Calculated properties

a single Al adatom on Cu(110) under 1.5% of biaxial compression / r2SCAN+rVV10 / adatom–Cu bond length (shortest) at the lowest-barrier diffusion transition state 2.31 Å / adatom height at the transition state of the easiest hop, relative to the clean surface's outermost atom 1.16 Å / net atomic charge from Bader analysis at the saddle of the easiest hop 1.11 e / absolute Hirshfeld spin moment of the adatom at the saddle point of the easiest hop 0.00 μ_B
adsorbed W monomer on a pseudomorphic Cu double layer on Ru(0001) / r2SCAN+rVV10 (remark: functionals disagree on its spin; the added element's arrangement is assumed) / adatom–Cu bond length (shortest) at the lowest-barrier diffusion transition state 2.44 Å / adatom height at the transition state of the easiest hop, relative to the clean surface's outermost atom 1.70 Å / net atomic charge from Bader analysis at the saddle of the easiest hop 0.24 e / absolute Hirshfeld spin moment of the adatom at the saddle point of the easiest hop 3.50 μ_B